According to DFT (r2SCAN), BaLa<sub>2</sub>InN (P4/mmm) has a formation energy of -0.8 eV per atom.
According to hybrid DFT (HSE06), SrAu2SiSSe3 (P1) has a calculated smallest direct gap of 2.654 eV and a hole mass (harmonic mean over directions) of 0.599 m_e.
According to DFT (r2SCAN), RhPt<sub>4</sub>Al<sub>5</sub> (P4/m) has a density of 11.90 g/cm³, a mean distance to the nearest neighbour of 2.596 Å, a lattice constant a of 6.825 Å, a lattice constant c of 3.050 Å and a mean distance from the Rh site to its 14 nearest neighbours of 2.791 Å.
According to DFT (PBEsol), In<sub>4</sub>GeO<sub>8</sub> (C2/m) has a volume of 13 Å³ per atom.
According to r2SCAN+D3(BJ)-ATM, germanous chloride (GeCl<sub>2</sub>) (Pnma) has a volume of 30 Å³ per atom.
According to vdW-DF3-opt1, PbGe<sub>2</sub>Si<sub>3</sub>N<sub>8</sub> (R-3m) has an electron effective mass of 0.30 electron masses.
According to TASK, Hf<sub>3</sub>TaN<sub>4</sub> (Pmm2) has a density of states within about 0.2 eV of the Fermi level of 0.292 states/eV per atom.
At the PET-OMAD-S (machine-learned potential) level, IrPTe (P213) shows a shear modulus (Hill average) of 97.19 GPa, a Young's modulus (Hill average) of 242.5 GPa, an elastic constant C11 of 321.0 GPa, an elastic constant C12 of 79.72 GPa, an elastic constant C44 of 84.08 GPa and a Poisson's ratio (Hill average) of 0.248.
At the BLYP level, TiPtCuAl (F-43m) shows a density of states within about 0.2 eV of the Fermi level of 0.471 states/eV per atom and a mean Fermi velocity of 2.783 10⁵ m/s.
At the DFT (PBEsol) level, Au<sub>2</sub>AgAl (R-3m) shows a density of states within about 0.2 eV of the Fermi level of 0.237 states/eV per atom, a mean Fermi velocity of 8.773 10⁵ m/s, a shear modulus (Hill average) of 24.30 GPa, a Young's modulus (Hill average) of 68.52 GPa, an elastic constant C11 of 136.3 GPa and an elastic constant C12 of 106.5 GPa.
According to DFT (r2SCAN), VAu5 (P2/m) has a magnetic moment of 0.0 μB per atom.
According to DFT (PBEsol), Zr2Ta2Rh (I4/mmm) has a volume of 18 Å³ per atom.